orthorhombic GaNb [Cmcm]; HSE12; frequency of the lowest Γ-point optical mode (negative values denote imaginary frequencies): 89.15 cm⁻¹
tetragonal Co2KP2 [I4/mmm]; SevenNet-l3i5 (machine-learned potential); frequency of the lowest Γ-point optical mode (negative values denote imaginary frequencies): 88.63 cm⁻¹
rhombohedral In5As4Sb [R3m], fixed In5P4Sb cell; DFT (PBEsol); frequency of the lowest Γ-point optical mode (negative values denote imaginary frequencies): 20.40 cm⁻¹
YNi4Sn [Cmmm]; DFT (r2SCAN); frequency of the lowest Γ-point optical mode (negative values denote imaginary frequencies): 92.14 cm⁻¹
orthorhombic Sn3Pt3ScLu2Li3 [Imm2]; PET-OMAD-S (machine-learned potential); frequency of the lowest Γ-point optical mode (negative values denote imaginary frequencies): 49.28 cm⁻¹
monoclinic Pb2Li2S3 [C2/m]; DFT (LDA) (remark: doubtful: it relaxed to a cell whose proportions differ from the given one's by over 8%); frequency of the lowest Γ-point optical mode (negative values denote imaginary frequencies): 55.29 cm⁻¹
orthorhombic Cd5Se3Te2 [Imm2], +1.6% (010) biaxial strain; hybrid DFT (HSE06); frequency of the lowest Γ-point optical mode (negative values denote imaginary frequencies): 32.29 cm⁻¹
orthorhombic PdNb [Pmma]; DFT (PBEsol); frequency of the lowest Γ-point optical mode (negative values denote imaginary frequencies): 76.23 cm⁻¹
rhombohedral Al4PAsSb2 [R3m]; DFT (PBEsol); frequency of the lowest Γ-point optical mode (negative values denote imaginary frequencies): 41.66 cm⁻¹
tetragonal NiPt2Sc [P4/mmm]; SevenNet-l3i5 (machine-learned potential); frequency of the lowest Γ-point optical mode (negative values denote imaginary frequencies): 99.99 cm⁻¹
cubic AgBC4N4 [P-43m], -2% [001] uniaxial strain; DFT (PBEsol); frequency of the lowest Γ-point optical mode (negative values denote imaginary frequencies): 52.93 cm⁻¹; orientationally averaged electronic relative permittivity εr,∞: 2.635; mean long-wavelength refractive index: 1.623; optical anisotropy Δn (ne − no): -0.015
Cu2ZnSiO4 [C2/m]; hybrid DFT (HSE06); frequency of the lowest Γ-point optical mode (negative values denote imaginary frequencies): 113.3 cm⁻¹
trigonal Pb2Cu2ScCa [P-3m1], +0.5% (0001) biaxial strain; DFT (r2SCAN); frequency of the lowest Γ-point optical mode (negative values denote imaginary frequencies): 57.54 cm⁻¹
cubic Ga2PdF6 [Fm-3m]; SevenNet-l3i5 (machine-learned potential); frequency of the lowest Γ-point optical mode (negative values denote imaginary frequencies): -156.7 cm⁻¹
orthorhombic SnGe [Pmna], +2% [010] uniaxial strain; DFT (PBEsol); frequency of the lowest Γ-point optical mode (negative values denote imaginary frequencies): 33.22 cm⁻¹
monoclinic SO3 [P2_1/c]; PET-OMAD-S+D3(BJ) (machine-learned potential); frequency of the lowest Γ-point optical mode (negative values denote imaginary frequencies): 47.48 cm⁻¹
β-cristobalite SiO2 [I-42d]; N12; frequency of the lowest Γ-point optical mode (negative values denote imaginary frequencies): 73.04 cm⁻¹
B2 PdMn [Pm-3m], +2% (110) biaxial strain; DFT (r2SCAN) (remark: not the ground state); frequency of the lowest Γ-point optical mode (negative values denote imaginary frequencies): 178.8 cm⁻¹
Hf3MoSi2 [Cmmm]; DFT (r2SCAN); frequency of the lowest Γ-point optical mode (negative values denote imaginary frequencies): 99.84 cm⁻¹
cubic Au4YMg [F-43m]; BEEF-vdW; frequency of the lowest Γ-point optical mode (negative values denote imaginary frequencies): -35.28 cm⁻¹
rhombohedral Hg3MgS2Se2 [R3m]; MACE-MPA-0 (machine-learned potential); frequency of the lowest Γ-point optical mode (negative values denote imaginary frequencies): 17.19 cm⁻¹
W3Cu2 [I4/mmm]; hybrid DFT (HSE06); frequency of the lowest Γ-point optical mode (negative values denote imaginary frequencies): 104.4 cm⁻¹
tetragonal Hg3MgSe4 [I-42m]; DFT (PBEsol); frequency of the lowest Γ-point optical mode (negative values denote imaginary frequencies): 22.33 cm⁻¹; average lattice thermal conductivity at room temperature: 0.806 W/m·K; κL along the c axis at room temperature: 0.739 W/m·K; orientation-averaged phonon thermal conductivity at room temperature for isotopically pure material: 0.808 W/m·K
tetragonal HfOS [P4/nmm]; DFT (r2SCAN); frequency of the lowest Γ-point optical mode (negative values denote imaginary frequencies): 123.5 cm⁻¹; average lattice thermal conductivity at room temperature: 14.29 W/m·K; κph(300 K) perpendicular to the c axis: 16.99 W/m·K; κL along the c axis at room temperature: 8.888 W/m·K; orientation-averaged phonon thermal conductivity at room temperature for isotopically pure material: 14.40 W/m·K